Simulation summary

Li adatom on a freestanding InSe monolayer was studied in HSE06 (remark: depends on the cell's size; not checked against measurements), where its E_f(q = 0), μ_Li = μ(bcc Li) equals -0.14 eV. Within HSE06, Mo adsorbed on a freestanding phosphorene monolayer (remark: the same atoms are lower as another defect; not checked against measurements) is found to have an E_f(q = 0), μ_Mo = μ(bcc Mo) of 2.79 eV. Within r²SCAN+rVV10, Bi adatom on a freestanding 2H-MoTe2 monolayer (remark: not checked against measurements) is found to have an E^f[X^0] with μ_Bi fixed at bulk elemental Bi of 2.17 eV. Within rev-vdW-DF2, CN at an selenium site in freestanding monolayer 2H-WSe2 (remark: not checked against measurements) is found to have a formation energy when neutral (from graphite, N2 gas and solid Se) of 3.08 eV. Within r²SCAN+rVV10, N on S's site in free-standing monolayer WS2 (2H) under 4% biaxial tension (remark: not checked against measurements) is found to have a neutral formation energy from N2 gas and α-S of 1.91 eV. single W vacancy in a freestanding 2H-WTe2 monolayer was studied in rev-vdW-DF2 (remark: not checked against measurements), where its E_f(q = 0), μ_W = μ(bcc W) equals 3.23 eV. Within HSE06, N2 at an sulfur site in freestanding monolayer 2H-MoS2 (remark: the same atoms are lower as another defect; a lower bound, as the guest's own compounds aren't counted; not checked against measurements) is found to have a formation energy at q = 0 under molybdenum-rich conditions with N2 gas as the nitrogen source of 2.24 eV and a formation energy at q = 0 under sulfur-rich conditions with N2 gas as the nitrogen source of 3.70 eV. Within r²SCAN+rVV10, h-BN (monolayer, free-standing), defect: Bi_B (remark: depends on the cell's size; not checked against measurements) is found to have a charge-neutral formation energy, solid Bi and α-B references of 5.40 eV. Within r²SCAN+rVV10, CH at an selenium site in freestanding monolayer 2H-MoSe2 (remark: a carrier spreads over the cell; a lower bound, as the guest's own compounds aren't counted; not checked against measurements) is found to have a formation energy of the defect in its neutral state, Mo-rich, with C from graphite and H from H2 gas of 1.39 eV and a formation energy of the defect in its neutral state, Se-rich, with C from graphite and H from H2 gas of 2.41 eV. freestanding 1T-PtS2 monolayer with one Ti adatom was studied in rev-vdW-DF2 (remark: the same atoms are lower as another defect; not checked against measurements), where its neutral-defect formation energy with μ_Ti from hcp Ti equals -0.03 eV. Within rev-vdW-DF2, S-site As in free-standing 1T-SnS2 single layer (remark: a lower bound, as the guest's own compounds aren't counted; not checked against measurements) is found to have an E^f[D^0] at the Sn-rich limit, with solid As as the As reservoir of 1.51 eV and an E^f[D^0] at the S-rich limit, with solid As as the As reservoir of 2.07 eV. P on Se's site in free-standing monolayer GeSe (puckered) was studied in r²SCAN+rVV10 (remark: a lower bound, as the guest's own compounds aren't counted; not checked against measurements), where its E_form (neutral), Ge-rich, P from black P equals 1.28 eV and its E_form (neutral), Se-rich, P from black P equals 1.45 eV. Within HSE06, Se-substitutional F in freestanding ML GaSe (remark: a lower bound, as the guest's own compounds aren't counted; not checked against measurements) is found to have a formation energy at q = 0 under gallium-rich conditions with F2 gas as the fluorine source of -2.06 eV and a formation energy at q = 0 under selenium-rich conditions with F2 gas as the fluorine source of -0.64 eV. Hf-site Al in free-standing 1T-HfS2 single layer was studied in HSE06 (remark: depends on the cell's size; not checked against measurements), where its formation energy when neutral (from fcc Al and hcp Hf) equals 3.89 eV. Pt-site La in free-standing 1T-PtSe2 single layer was studied in HSE06 (remark: a hybrid suits the metal reservoir poorly; a lower bound, as the guest's own compounds aren't counted; not checked against measurements), where its formation energy when neutral (Pt-rich, with La from double-hcp La) equals -2.28 eV and its formation energy when neutral (Se-rich, with La from double-hcp La) equals -3.83 eV. Pd on S's site in free-standing monolayer PdS2 (pentagonal) was studied in HSE06 (remark: a hybrid suits the metal reservoir poorly; not checked against measurements), where its formation energy when neutral (from fcc Pd and α-S) equals 1.83 eV, its formation energy at q = 0 under sulfur-rich conditions equals 3.12 eV and its formation energy at q = 0 under palladium-rich conditions equals 1.19 eV. oxygen substituting for sulfur in a free-standing black-phosphorus-like puckered SnS monolayer was studied in r²SCAN+rVV10 (remark: depends on the cell's size; not checked against measurements), where its neutral formation energy from O2 gas and α-S equals -1.43 eV. Within rev-vdW-DF2, the antimony adatom defect on an unsupported β-phase antimonene monolayer (remark: depends on the cell's size; not checked against measurements) is found to have an E^f[X^0] with μ_Sb fixed at bulk elemental Sb of 1.29 eV and a formation energy when neutral (with Sb from the monolayer itself) of 1.09 eV. Se-site Te in free-standing 1T-ZrSe2 single layer was studied in rev-vdW-DF2 (remark: not checked against measurements), where its neutral formation energy referenced to solid Te and solid Se equals 0.77 eV.